Simulation summary

Q: What does SOGGA give for the (100) facet of monoclinic Ni3Fe2Mn [C2/m] (d_slab = 11.1 Å)?
A: The WF is 4.2 eV.

Task: estimate the GGA-PBEsol result for a (001) thin film of MoNb2Ti4 (~12 Å slab cut parallel to {11-20} of the hexagonal parent structure, with Ta occupying the outermost Nb sites).
Answer: WF 4.1 eV

Task: estimate the r²SCAN result for the (110) facet of tetragonal Ru4TaTi3 [P4/mmm] (d_slab = 6.5 Å).
Answer: WF 4.6 eV

Q: What does GGA-PBEsol give for the (100) facet of tetragonal Sn2Au2Sr [P4/nmm] (d_slab = 9.3 Å)?
A: The WF is 3.9 eV.

Task: estimate the r²SCAN result for a (101) thin film of CuNb2 (thickness ~8 Å, Li replacing the outermost Cu atoms).
Answer: WF 3.2 eV

Task: estimate the GGA-PBEsol result for the (311) facet of cubic SnRa2 [Fm-3m] (d_slab = 10.2 Å).
Answer: WF 2.4 eV

Q: What does HSE give for the (001) facet of tetragonal In4Ag [I4/m] (d_slab = 7.3 Å) (remark: doubtful: the cell's symmetry or starting geometry may have kept it from a lower structure)?
A: The WF is 4.1 eV.

Q: What does r²SCAN give for the (010) facet of orthorhombic Zn5PtY6 [Cmmm] (d_slab = 22.3 Å)?
A: The WF is 3.6 eV.

Task: estimate the BEEF-vdW result for the (11-20) surface of VCo2NiSi5 [P3m1] (5.6 Å film) (remark: doubtful: the cells may differ in a second way, such as a distortion that only some of them made, so their differences needn't come from the stated change).
Answer: WF 5.0 eV

Q: What does LDA give for a (111) film of K2TcCl6 (about 11 Å thick)?
A: The WF is 5.5 eV.

Task: estimate the r²SCAN result for the (010) facet of triclinic Au3Ge2 [P-1] (d_slab = 5.3 Å).
Answer: WF 4.6 eV

Task: estimate the r²SCAN result for the (001) facet of monoclinic Pd3AsSe [C2/m] (d_slab = 12.8 Å).
Answer: WF 5.0 eV